With r2SCAN meta-GGA, we obtain for a Ga atom (bonded to 4 O; 3.71 Å from the defect) at interstitial H (charge -1; as H on metal; nearest metals In at 1.7 Å, Ga at 3.1 Å, Ga at 3.5 Å, Zn at 3.7 Å and Ga at 3.7 Å) in low-density amorphous structure of InGaZnO4 at 5.24 grams per cubic centimetre (remark: such values missed their lab check; a learned potential made the glass; usually not the lowest form at this charge; the sign means little, as η is near 1) a NQCC C_Q for Ga-71 of 28.8 MHz and an electric field gradient asymmetry parameter of 0.96.